Compound, Case, Functional, Remark, "Decrease in IR intensity per cell (single-line equivalent, matched by peak height) [km/mol]"
"Si(100)-(2×1), with one NH2 and one H on each dimer, and every NH2 on the same side of the row", "loss peak (mostly the Si-H stretch of SiH bonded to three Si) in the infrared difference spectrum (after less before, reacting groups only, field normal to the surface, 20 cm-1 line width) of the step N-H* + HfCl4 → N-HfCl3* + HCl, 1.2 nm² cell", r2SCAN+rVV10, "not checked against measurements; this method's intensities are noisy on Si and Ge, and weak ones by twofold or more; the product may have lower forms", 66
α-cristobalite SiO2(101) surface with 4.9 single silanol groups per nm², "loss peak (mostly the O-H stretch of OH bonded to Hf; the lower in wavenumber of 2 such) in the infrared difference spectrum (after less before, reacting groups only, field normal to the surface, 20 cm-1 line width) of the step Hf-O-H* + ZrCl4 → Hf-O-ZrCl3* + HCl (earlier: HfCl4 binds at O-H and loses Cl as HCl, then H2O replaces the grafted group's Cl with OH, releasing HCl (three times)), 1.6 nm² supercell", r2SCAN+rVV10, not checked against measurements; the product may have lower forms, 18